Simulation summary

| Formula | Symmetry | Case | Method | Remark | Result |
|---|---|---|---|---|---|
| AlSr2BaO4F | I4/mcm | In on the Sr site, substituted fraction x = 1/8 | HSE06 | - | unit-cell edge length a 6.896 Å; length of lattice vector c 11.19 Å; average distance from the impurity site to the 8 nearest atoms 2.662 Å; change in cell volume per atom -0.242 % |
| HgCdZn3SeTe4 | Pm | - | r2SCAN0 | - | calculated electronic band gap 1.7 eV |
| GaAlZn4Hf10 | Cmmm | - | r2SCAN | - | electronic DOS in a window of about ±0.4 eV centered on the Fermi energy 0.765 states/eV per atom; formation energy referenced to the I4/mmm phases of Hf5Zn2Al and Hf5Zn2Ga 0.479 meV/atom |
| FeNi6 | R-3 | - | MACE-MPA-0 (machine-learned potential) | - | formation energy from the elements 0.0 eV atom⁻¹ |
| ZnCu2I4 | I-42m | - | PET-MAD-S 1.6 (machine-learned potential) | without LO-TO splitting | highest phonon wavenumber at q = 0 (without LO–TO splitting) 177 cm-1 |
| AlCo2Mn | Fm-3m | Ru on the Co site, substituted fraction x = 1/16 | PET-OMat-S (machine-learned potential) | - | substitution energy E_sub 0.2 eV |
| (110) Al2IrCr surface | Fm-3m | t_film = 6.4 Å | PBEsol | - | γ_surf 2.0 J m⁻² |
| Mg3Cd2BeS3Te3 | Cm | - | HSE06 | - | median optical transition energy 6.348 eV |